- RhScLiSb (space group F4̄3m): LDA calculated lowest direct bandgap 1.355 eV
- Ni₂FeMgC (space group P4/mmm), under uniaxial strain of -1% in the [100] direction: MACE-MPA-0 (machine-learned potential) min. optical phonon freq. at Γ (imag. as negative) 102.7 cm⁻¹
- Au₃Pt₂Sr (space group P6/mmm): HSE06 min. optical phonon freq. at Γ (imag. as negative) 48.41 cm⁻¹
- AuZrGe₂ (space group P4/nmm): PBEsol unit-cell edge length a 3.897 angstrom, c lattice constant 9.304 angstrom, crystal density 10.19 g cm⁻³, average nearest-neighbor distance 2.766 angstrom